Simulation summary

Formula & Symmetry & System & Method & Result \\
\hline
CsFeBP2O8(OH) & P21/c & - & r²SCAN+U & energy above hull 0.0 meV/atom; density 3.46 g/cm³ \\
Sr$_{2}$SnBi$_{4}$ & I4/mmm, No. 139 & 119Sn Mössbauer effect & r²SCAN+rVV10 & isomer shift against CaSnO3 or SnO2 (Sn) 2.83 mm/s; quadrupole splitting (Sn) -1.44 mm/s; field gradient Vzz (Sn) 17.4 ×10²¹ V/m²; field gradient's asymmetry (Sn) 0.00 \\
AcZnGeH & P3m1, No. 156 & - & r2SCAN meta-GGA & formation energy -0.74 eV/atom \\
CuGa$_{5}$Te$_{8}$ & P-42m, No. 111 & - & r²SCAN+rVV10 & electron mass (in the ab plane) 0.39 m_e; electron mass (along c) 0.26 m_e \\
Ba$_{2}$Ag$_{3}$AlSn$_{4}$ & P-4m2, No. 115 & - & r2SCAN meta-GGA & colour CIELAB (L*) 75; colour CIELAB (a*) -2; colour CIELAB (b*) -3; colour CIELAB (C*) 4 \\
C20H12N2O8 & P-1 & - & r²SCAN+rVV10 & hole mass (at 13° from the normal to the ab plane) 7.3 m_e; hole mass (at 11° from [1−10]) 21 m_e \\
AcMn$_{3}$Ga$_{4}$O$_{12}$ & Im-3, No. 204 & - & r²SCAN+U & electrons per atom (filled shells, Ac 6d) 1.1; band centre from the valence band top (filled shells, Ac 6d) -2.95 eV; electrons per atom (filled shells, Ac 5f) 0.5; band centre from the valence band top (filled shells, Ac 5f) -2.79 eV; electrons per atom (filled shells, O 2p) 5.0; band centre from the valence band top (filled shells, O 2p) -2.27 eV \\
LaRh$_{5}$As$_{2}$ & Immm, No. 71 & - & r2SCAN meta-GGA & plasma frequency 3.49 eV; rms Fermi velocity 3.68 ×10⁵ m/s; resistivity times mean free path 16.7 ×10⁻¹⁶ Ω m²; lowest plasma frequency 2.81 eV; highest plasma frequency 4.09 eV; resistivity times mean free path along best axis 12.7 ×10⁻¹⁶ Ω m² \\
Pr$_{3}$Si$_{2}$ & P4/mbm, No. 127 & - & r2SCAN meta-GGA & volume 27.2 Å³/atom \\
Cs$_{2}$Np$_{3}$O$_{8}$(SeO$_{3}$)$_{2}$ & P-1, No. 2 & - & r²SCAN+U & volume 19.4 Å³/atom \\
ScZn$_{2}$Ga & Cmcm, No. 63 & - & r2SCAN meta-GGA & reflectance (450 nm) 48 %; reflectance (550 nm) 52 %; reflectance (633 nm) 56 %; reflectance (650 nm) 57 % \\
SrHfO$_{3}$ & Pnma, No. 62 & - & r2SCAN meta-GGA & elastic constant (C11) 289 GPa; elastic constant (C12) 90.1 GPa; elastic constant (C13) 116 GPa; elastic constant (C22) 306 GPa; elastic constant (C23) 104 GPa; elastic constant (C33) 286 GPa \\
ordered W$_{0.1}$Mo$_{0.9}$ & P4/mmm, No. 123 & - & r2SCAN meta-GGA & colour CIELAB (L*) 81; colour CIELAB (a*) 0.00; colour CIELAB (b*) -1; colour CIELAB (C*) 1 \\
Cs$_{2}$PaNp$_{3}$O$_{12}$ & P-1, No. 2 & - & r2SCAN meta-GGA & volume 19.5 Å³/atom \\
PdPt$_{2}$Au & R-3m, No. 166 & - & r2SCAN meta-GGA & mean Bader basin volume (Pd) 14.3 Å³; mean Bader basin volume (Pt) 16.3 Å³; mean Bader basin volume (Au) 16.0 Å³ \\
Rh$_{3}$In$_{2}$Se$_{2}$ & R-3m, No. 166 & - & r2SCAN meta-GGA & electrons per atom (filled shells, Se 4p) 4.2; band centre from the Fermi level (filled shells, Se 4p) -4.11 eV \\